DFT results

- silicon dioxide [Ama2, no. 40], +2% biaxial (100) strain at constant perpendicular cell length: GLLB-SC (remark: doubtful) hole mass (harmonic mean over directions) 4.928 m_e
- W4Se7Te [P3m1], +3% biaxial strain in the (0001) plane: GFN1-xTB (tight binding) hole mass (harmonic mean over directions) 0.596 m_e, energy relative to the unstrained cell 19.64 meV/atom, mean in-plane stress, positive in tension 5.265 GPa
- BaZrO2Cl2 [P4mm, no. 99], at a pressure of 16 GPa: GLLB-SC (remark: doubtful) hole mass (harmonic mean over directions) 1.844 m_e
- vacancy-ordered double perovskite Cs2SnCl6 [Fm-3m], +2.4% biaxial strain in the (001) plane: vdW-DF-cx (remark: doubtful) hole mass (harmonic mean over directions) 1.717 m_e
- Pb3ZrHf2O9 [P4/mmm, no. 123]: DFT-LDA (remark: doubtful) hole mass (harmonic mean over directions) 0.442 m_e
- LaLuSc2O6 [R3, no. 146]: RPBE hole mass (harmonic mean over directions) 2.304 m_e
- Li2MgGeO4 [C2/m]: PBEsol+D3(BJ) (remark: doubtful) hole mass (harmonic mean over directions) 1.185 m_e
- scandium orthotantalate [P21, no. 4]: GGA-PBE (remark: doubtful) hole mass (harmonic mean over directions) 3.175 m_e
- AlVC2 [R3m, no. 160]: revPBE (remark: doubtful) hole mass (harmonic mean over directions) 1.324 m_e
- Be2InN2Cl [P-6m2, no. 187]: RPBE (remark: doubtful) hole mass (harmonic mean over directions) 0.898 m_e
- GaScIn2N4 [Cm, no. 8]: LAK hole mass (harmonic mean over directions) 0.552 m_e
- Ga5P4As [Cm]: r²SCAN hole mass (harmonic mean over directions) 0.208 m_e
- Sc4In3YN8 [Pm]: GGA-PBEsol hole mass (harmonic mean over directions) 0.596 m_e
- In2Al3PAs4 [Cm]: GGA-PBE hole mass (harmonic mean over directions) 0.405 m_e
- Na3PAs2I2 [Fmm2]: PBE+D4 hole mass (harmonic mean over directions) 0.844 m_e
- thallium tantalum selenide [I-43m, no. 217]: GGA-PBE (remark: doubtful) hole mass (harmonic mean over directions) 1.044 m_e
- CdH2O2, two-dimensional crystal: LDA+U (remark: doubtful) hole mass (harmonic mean over directions) 1.187 m_e
- In2ScAlN4 [Pm, no. 6], +3% biaxial (100) strain at constant perpendicular cell length: GGA-PBEsol (remark: doubtful) hole mass (harmonic mean over directions) 0.344 m_e, energy relative to the unstrained cell 25.84 meV/atom
- 2H-molybdenum(IV) telluride [P63/mmc, no. 194], +3.6% [1-100] uniaxial strain: rVV10 hole mass (harmonic mean over directions) 1.237 m_e, energy relative to the unstrained cell 10.20 meV/atom, uniaxial stress, positive in tension 3.340 GPa
- YAlN2 [P4/mmm, no. 123]: DFT-LDA hole mass (harmonic mean over directions) 0.232 m_e
- Pb2OF5 [C2/m]: mBJ hole mass (harmonic mean over directions) 1.601 m_e
- NaLaHf2O6 [Cmmm, no. 65]: PBEsol+U (remark: doubtful) hole mass (harmonic mean over directions) 1.545 m_e
- HfZrGeSiO8 [P-1, no. 2]: r²SCAN hole mass (harmonic mean over directions) 1.727 m_e
- In2GeSiO7 [Cm], +3% biaxial strain in the (001) plane, other dimensions held: r²SCAN (remark: doubtful) hole mass (harmonic mean over directions) 1.771 m_e